CuAu-ordered GaAlAs2 in P-4m2, interstitial Cu, an ordered alloy; DD-RSH-CAM; nearest-neighbor Cu-As distance (charge state +1) 2.50 Å; nearest-neighbor Cu-As distance (charge state 0) 2.51 Å
P-doped amorphous SiO2 (PSG) with eight Si atoms for every P atom (simulation cell Si32P4O74), reaction Si-O + HF → Si-F + H-O of one molecule with one Si-O bond, at one 1.63 Å bond picked for a low transition state, with the attacked Si bonded to 4 O, and the leaving O to 2 Si at an angle of 127° to the bond; transition-state theory on r2SCAN+rVV10 (remark: not checked against measurements; the glass is a bond-switching model; no tunnelling or back reaction); log₁₀ A (pre-exponential factor A in s⁻¹, with zero-point correction, 900 °C) 12.1
CH3-functionalized a-SiO2 with 4.1 Si-CH3 sites per nm², O atom (in a molecule with no bond to the surface; bonded to H and C; donating an H bond to O) of intact adsorbed hexafluoroacetylacetone (enol), coverage 0.69 per nm²; r2SCAN+rVV10 (remark: one small patch, and a learned potential made the glass; at best metastable, as a reacted form is lower); bonded O–H distance 1.00 Å; bonded O–C distance 1.30 Å; H···O distance as donor D in D–H···O 1.69 Å; height z (z = 0 at the top heavy atom of the adsorbate-free surface) -2.7 Å
amorphous InGaZnO4, Ga atom (bonded to 5 O at 1.86 to 2.14 Å), defect-free, quenched sample 7; r2SCAN with semicore states (remark: such values missed their lab check; a learned potential made the glass); C_Q(⁷¹Ga) 21.0 MHz
bare Cu(111), reaction HfCp(OMe)3 → Hf(OMe)3* + C5H5* (HfCp(OMe)3 = (cyclopentadienyl)trimethoxohafnium), 0.88 nm² cell; r2SCAN+rVV10 (remark: this method missed its lab check on barriers; crowded by its periodic images); activation barrier from the adsorbed state 0.76 eV; transition-state energy referenced to the reactants at infinite separation -0.57 eV
fluorinated m-HfO2(-111) slab with 18.3 F atoms per nm² of surface, surface F atom (bonded to Hf; 0.5 Å below the adsorbate-free surface's top heavy atom) beside intact adsorbed EtSH, coverage 0.76 per nm²; r2SCAN on r2SCAN+rVV10 geometries (remark: the surface is metastable, as it has a lower form; a bond of the surface opens); ground-state q_Bader(F) -0.68 e; Bader charge on F in the core-hole state, including the charge of the hole 0.04 e
Si(100)-(2×1), with one H on each dimer atom, O atom (in C7H7O; bonded to C, and to Si of the surface) of reacted benzaldehyde (turned into C7H7O (with H from the slab, on Si)), coverage 0.85 per nm²; r2SCAN+rVV10 (remark: other products may be lower); bonded O–C distance 1.42 Å; O–Si bond length to the surface 1.65 Å; height z (z = 0 at the top heavy atom of the adsorbate-free surface) 1.6 Å
GaN, layered hexagonal, buckling suppressed by constraint, cation-site dopants Zn (16.7%) and Hf (16.7%), stress-free, one quasi-random Ga32Zn8Hf8N48 cell; r²SCAN (remark: not checked against measurements); a-axis length 3.393 Å; c-axis length 4.714 Å
bare Ru(0001), reaction [C2H3O2]* + AlMe3 → Me* + [C2H3O2]AlMe2* (AlMe3 = trimethylaluminium) at a full inhibitor layer of acetic acid (bound by AcOH → C2H3O2* + ½ H2; 7.6 per nm²), less one molecule per cell,, 1.57 nm² cell, gas at 10 Pa; transition-state theory on rev-vdW-DF2//r2SCAN+rVV10 (remark: not checked against measurements; a higher saddle may lie on the way; an unconfirmed saddle; with estimated vibrations); lg(r_net / s⁻¹) per site, competing pathways excluded, T = 150 °C -4.2; lg(r_net / s⁻¹) per site, competing pathways excluded, T = 250 °C -3.6; lg(r_net / s⁻¹) per site, competing pathways excluded, T = 350 °C -3.2
Cu2O(100) with 5.6 bridging OH/nm² (model of native copper oxide), reaction C3H9OSi* + H* → C3H10OSi at a full inhibitor layer of (dimethylamino)trimethylsilane (bound by SiMe3(NMe2) + H* → SiC3H9* + C2H7N; 2.8 per nm²), 1.43 nm² cell; transition-state theory on rev-vdW-DF2//r2SCAN+rVV10 (remark: r2SCAN+rVV10 missed its lab check on layers' densities and losses; a lower path may exist; an unconfirmed saddle; with estimated vibrations); Arrhenius activation energy for the forward reaction (250 °C) 1.90 eV; log10(kf/s⁻¹) at 250 °C -4.8; base-10 logarithm of the reverse rate coefficient in s⁻¹ at 250 °C 12.0
clean rutile TiO2(110), C atom (in C2H6N; bonded to 3 H and N; one of 2 alike) of the adsorbed product of the step Hf(NMe2)4 → Hf(NMe2)3* + NMe2*, coverage 0.87 per nm²; PBEsol ΔSCF on r2SCAN+rVV10 geometries (remark: not checked against measurements; the product may have lower forms); C 1s ΔBE (ref.: C bound to 3 H and 1 N in gaseous Hf[N(CH3)2]4) 0.19 eV
orthorhombic TiSi2 (titanium silicide) in #70, vacancy-mediated migration of Fe, on Ti's site, paired with a vacancy of Ti, axes a < b < c, rich limits set by the pure elements or spontaneous vacancies, ignoring other compounds; r²SCAN (remark: this method missed its lab check; an upper bound; a lower path may be missing; diffusion in real samples may be far faster); Ti-rich activation energy for diffusion via equilibrium vacancies 7.68 eV; Si-rich activation energy for diffusion via equilibrium vacancies 6.09 eV
c-CCCHCHCH on RhAl(110) with mixed Al/Rh termination; r2SCAN+rVV10//rev-vdW-DF2 (remark: the same calculation in rev-vdW-DF2 missed its lab check); reaction energy of formation from gaseous CH4 and gaseous H2 6.88 eV
gaseous Cu(OH)(dmap), name: (1-dimethylamino-2-propoxo)(hydroxo)copper; ωB97M-V without VV10//ωB97X-D3(BJ); μ 4.70 D
pseudomorphic Zr on monolayer WS2, 2 monolayers; r2SCAN+rVV10; work function 4.11 eV; d_min(first layer–S_sub) 2.61 Å; absolute value of the Hirshfeld-projected spin moment per atom, top layer 1.08 μ_B; top-layer d-band center, εd − EF 1.48 eV
gas-phase reaction SbH2Et → SbH + C2H6; CCSD(T)//PBE0-D3(BJ) (remark: not checked against measurements; the products need a change of spin); single-step enthalpy barrier at 298 K 177.5 kJ mol⁻¹
wurtzite AlN in #186, substitutional P impurity at the Al site, charge -1, spin 1/2, about Cs symmetry, nucleus: N with 4 Al at 1.88 to 1.91 Å, 3.29 Å from the atom with the most spin, mean of 2 alike; DD-PBE0 on HSE06 geometries (remark: this charge is never the stable one); a_iso(¹⁴N) 4.06 MHz; dipolar hyperfine coupling T of ¹⁴N (A∥ = A_iso + 2T) 0.67 MHz; ¹⁴N nuclear quadrupole coupling constant -0.15 MHz; Voronoi spin population of the atom 0.017 electrons
cubic Mo in #229, freestanding 1.42 nm thick membrane with (100) surface orientation, made, 9 atomic layers; PBEsol on rescaled r2SCAN geometries (remark: not checked against measurements); E − E_bulk per atom at 0 K 0.490 eV/atom; (E − E_bulk)/A at 0 K (A the nominal surface area) 3.61 J m⁻²
SiBrCH3* → CH3* + SiBr* on Si-terminated Mo3Si(110); harmonic transition-state theory on r2SCAN+rVV10//rev-vdW-DF2 (remark: the same calculation in rev-vdW-DF2 missed its lab check on barriers); decadic logarithm of the forward rate coefficient in s⁻¹ at 200 °C -2.0; decadic logarithm of the forward rate coefficient in s⁻¹ at 300 °C 0.5; decadic logarithm of the forward rate coefficient in s⁻¹ at 400 °C 2.2; lg(k_rev/s⁻¹) at 300 °C, site-normalised, unit coverages 2.2
hexagonal Co in #194, (0001) cleavage through a layer of substitutional Ga on Co sites, 4.78 Ga per nm² or 1 per 4 primitive cells of the plane, neutral cell, cut between atomic planes 1.98 Å apart, with Ga in the crystal before cleaving; PBEsol; Bader charge on Ga 0.29 e; shortest gallium-cobalt distance 2.457 Å; Ga site moment, m(Ga) 0.05 μ_B; out-of-plane expansion at the sheet 0.08 Å
pristine Ir(111), Cl atom (in Cl4Ta; bonded to Ta) of the adsorbed product of the step TaCl5 → TaCl4* + Cl*, coverage 0.98 per nm²; PBEsol ΔSCF on r2SCAN+rVV10 geometries (remark: its lab check passed, but had no case like this; the product may have lower forms); Fermi-referenced Cl 2p3/2 XPS binding energy calibrated to a single measured peak 198.50 eV
zincblende AlN with 8.33% B cation substitution, stress-free, one quasi-random Al44B4N48 cell; LDA (remark: not checked against measurements); energy above the wurtzite phase 42.0 meV per formula unit
β-Si3N4(0001) with mixed NH2 (6.0 per nm²) and NH (6.0 per nm²) termination, reaction N-H* + Hf(NMe2)4 → N-Hf(NMe2)3* + HNMe2 (first ligand exchange), 1.50 nm² cell; transition-state theory on r2SCAN+rVV10 (remark: this method missed its lab check on barriers); base-10 logarithm of the rate constant (s⁻¹) at 100 °C, with the adsorbed state as the initial state 3.9; base-10 logarithm of the rate constant (s⁻¹) at 200 °C, with the adsorbed state as the initial state 5.7; base-10 logarithm of the rate constant (s⁻¹) at 300 °C, with the adsorbed state as the initial state 6.9; base-10 logarithm of the rate constant (s⁻¹) at 400 °C, with the adsorbed state as the initial state 7.8
zinc-blende InP in F-43m, O on P's site, neutral, 1 unpaired electron; HSE06; radial distance R of the 4 nearest In atoms from O 2.32 Å; O–In bond-stretching force constant (4 nearest In neighbours) 1.9 eV/Å²